DFT results

Calculations on imidazole adsorbed on Ru (0001), bare (lateral cell area 1.01 nm², under 10 Pa of gas) with transition-state theory on rev-vdW-DF2//r²SCAN+rVV10 (remark: this method missed its lab check on desorption) yield a log₁₀ of the equilibrium fractional surface coverage of the undissociated molecule at 250 °C, reactions excluded of 0.0.

With transition-state theory on r²SCAN+rVV10, we obtain for Mo(CO)6 adsorbed on a full inhibitor layer of iodoethane (bound by EtI → C2H5* + I*; 1.7 per nm²), less one molecule per cell, on bare TiN(100) (1.78 nm² cell, gas at 10 Pa) (remark: not checked against measurements; its electronic state is in doubt; with estimated vibrations) a log₁₀ of the equilibrium fractional surface coverage of the undissociated molecule at 250 °C, reactions excluded of -0.7.

Calculations on HfCl4 adsorbed on a full inhibitor layer of 1,2-ethanedithiol (bound by ethanedithiol + OH* → C2H5S2* + H2O; 3.3 per nm²), less one molecule per cell, on a-HfO2 with an OH site density of 6.7 sites/nm² (lateral cell area 1.19 nm², under 10 Pa of gas) with transition-state theory on r²SCAN+rVV10 (remark: not checked against measurements; one patch of a glass that a learned potential made; with estimated vibrations) yield a log₁₀ of the equilibrium fractional surface coverage of the undissociated molecule at 250 °C, reactions excluded of -1.1.

With transition-state theory on rev-vdW-DF2//r²SCAN+rVV10, we obtain for AlCl3 adsorbed on a full inhibitor layer of (dimethylamino)trimethylsilane (bound by SiMe3(NMe2) → SiC5H14N* + ½ H2; 2.0 per nm²) on Mo (110), bare (lateral cell area 1.54 nm², under 10 Pa of gas) (remark: not checked against measurements; the inhibitors move aside, over an unknown barrier; with estimated vibrations) a log₁₀ of the equilibrium fractional surface coverage of the undissociated molecule at 250 °C, reactions excluded of 0.0.

Calculations on Si(NCO)4 adsorbed on a full inhibitor layer of (dimethylamino)trimethylsilane (bound by SiMe3(NMe2) + H* → SiC3H9* + C2H7N; 2.8 per nm²), less one molecule per cell, on a-SiO2 with an OH site density of 4.1 sites/nm² (lateral cell area 1.45 nm², under 10 Pa of gas) with transition-state theory on HSE06-D3(BJ)//r²SCAN+rVV10 (remark: not checked against measurements; one patch of a glass that a learned potential made; the slab has a lower form; with estimated vibrations) yield a log₁₀ of the equilibrium fractional surface coverage of the undissociated molecule at 250 °C, reactions excluded of -5.8.

Calculations on MoO2Cl2 adsorbed on Cu(100) + ½ ML Cl (4-fold hollow, c(2×2)) (lateral cell area 1.01 nm², under 10 Pa of gas) with transition-state theory on rev-vdW-DF2//r²SCAN+rVV10 (remark: not checked against measurements) yield a log₁₀ of the equilibrium fractional surface coverage of the undissociated molecule at 250 °C, reactions excluded of -9.9.

Calculations on MoCl5 adsorbed on a full inhibitor layer of butanethiol (bound by BuSH → C4H9S* + ½ H2; 7.0 per nm²) on bare Rh(111) (0.99 nm² cell, gas at 10 Pa) with transition-state theory on optB88-vdW//r²SCAN+rVV10 (remark: not checked against measurements; its electronic state is in doubt; r2SCAN+rVV10's magnetism here may be an artefact; the adsorbed precursor is ionized, so this holds only at about one per cell; with estimated vibrations) yield a log₁₀ of the equilibrium fractional surface coverage of the undissociated molecule at 400 °C, reactions excluded of -5.6.

Calculations on (benzene)(1,3-cyclohexadiene)ruthenium adsorbed on bare C54-TiSi2(001) (1.57 nm² cell, gas at 10 Pa) with transition-state theory on r²SCAN+rVV10 (remark: not checked against measurements; the adsorbed molecule has a nearly broken bond; the slab has a lower form) yield a log₁₀ of the equilibrium fractional surface coverage of the undissociated molecule at 250 °C, reactions excluded of 0.0.